First-principles data

monoclinic Co2NiCu2 (No. 12) / PBEsol / energy of formation 0.10 eV per atom
tetragonal TaRhAl5 (No. 123) / rSCAN / energy of formation -0.48 eV per atom
Ta7Nb (Pmmm) / HSE06 (remark: doubtful: it includes the strain energy of another functional's geometry) / energy of formation -0.01 eV per atom
tetragonal Ca2MgAsN (No. 123) / r²SCAN / energy of formation -1.16 eV per atom
orthorhombic La2NiAs (No. 62) / optB88-vdW (remark: doubtful: it includes the strain energy of another functional's geometry) / energy of formation -0.92 eV per atom
monoclinic ScBiS2 (No. 15) / r2SCAN+SOC (remark: doubtful: it includes the strain energy of another functional's geometry) / energy of formation -1.44 eV per atom
hexagonal Bi2Si3Se9 (No. 176) / SCAN (remark: doubtful: it includes the strain energy of another functional's geometry) / energy of formation -0.27 eV per atom
Ta3NbW2Pt2 (Pmm2) / LDA (remark: doubtful: it includes the strain energy of another functional's geometry) / energy of formation -0.29 eV per atom
CaZnBiSb (I4/mmm) / r2SCAN-L (remark: doubtful: it includes the strain energy of another functional's geometry) / energy of formation -0.49 eV per atom
tetragonal Cs3Au2I (No. 123) / SCAN (remark: doubtful: it includes the strain energy of another functional's geometry) / energy of formation -0.92 eV per atom
cubic CoAl2 (No. 225) / SCAN+rVV10 / energy of formation -0.27 eV per atom
orthorhombic TiNb5NiPt (No. 25) / r2SCAN+rVV10 (remark: doubtful: it includes the strain energy of another functional's geometry) / energy of formation -0.31 eV per atom
tetragonal ScTiRu6B (No. 129) / LAK (remark: doubtful: it includes the strain energy of another functional's geometry) / energy of formation -0.31 eV per atom
Mg3Ga2O6 (R3m) / optPBE-vdW (remark: doubtful: it includes the strain energy of another functional's geometry) / energy of formation -2.47 eV per atom
rhombohedral Pt2Cu2Ga (No. 166) / PET-OMat-S (machine-learned potential) / energy of formation -0.09 eV per atom
rhombohedral KCu3S2 (No. 166) / r2SCAN+rVV10 (remark: doubtful: it includes the strain energy of another functional's geometry) / energy of formation -0.44 eV per atom
tetragonal Ti2MnCdC (No. 123) / GAM (remark: doubtful: a missing or small moment may come from starting with too little spin, or none) / energy of formation 0.12 eV per atom
cubic MgTaCo2 (No. 225) / r²SCAN / energy of formation -0.10 eV per atom
tetragonal Mg2Pt5P2 (No. 123) / r2SCAN+rVV10 / energy of formation -0.73 eV per atom
tetragonal Pb6SiGeO2 (No. 123) / LDA / energy of formation -0.26 eV per atom
tetragonal Ni5Sn2 (No. 123) / r²SCAN / energy of formation -0.05 eV per atom
monoclinic SnPtSSe3 (No. 6) / r2SCAN-L (remark: doubtful: it includes the strain energy of another functional's geometry) / energy of formation -0.43 eV per atom
rhombohedral Hf2MnOs3 (No. 166) / PBEsol / energy of formation -0.40 eV per atom
rhombohedral Ag5NiSn2 (No. 160) / OFR2 (remark: doubtful: it includes the strain energy of another functional's geometry) / energy of formation 0.06 eV per atom
Sr2Ca2Sb2S (I4/mmm) / rSCAN / energy of formation -1.56 eV per atom
tetragonal MnFeNi4Ga2 (No. 123) / MACE-MPA-0 (machine-learned potential) / energy of formation -0.27 eV per atom
tetragonal Ba2TiO3F2 (No. 129) / HSE06 / energy of formation -3.51 eV per atom
orthorhombic RhAgCu2 (No. 25) / r2SCAN+SOC / energy of formation 0.14 eV per atom
NaAg2TlSe2 (P-3m1) / LDA / energy of formation -0.36 eV per atom
C6H6BrN (P21/m) / HSE06+D3(BJ) (remark: doubtful: it includes the strain energy of another functional's geometry) / energy of formation -0.06 eV per atom
Sc3Ag2Cu (P-3m1) / PBEsol / energy of formation -0.28 eV per atom
cubic VHg (No. 221) / RPA@PBEsol (remark: not the ground state; doubtful: it includes the strain energy of another functional's geometry) / energy of formation 0.35 eV per atom